When PrVO4 (I41/amd) is measured, the density is 4820 kg/m³, or 4.82 g/cm³. When PrVO4 in No. 14 is calculated with r²SCAN+rVV10, the density is 5.26 g/cc and the decomposition energy (negative if stable) is 9 meV atom⁻¹.

When the Bi24IrTe23Se24(001) surface in No. 8 is calculated with r²SCAN+rVV10, the γ_surf is 0.4 J/m2.

We ran r²SCAN+rVV10 on LuRh3C in No. 221 and found that its formation energy per atom is -0.6 eV atom⁻¹.

When Ti4C3N in No. 221 is calculated with DFT (r2SCAN), the shear modulus G is 210 GPa and the tensile modulus is 503 GPa.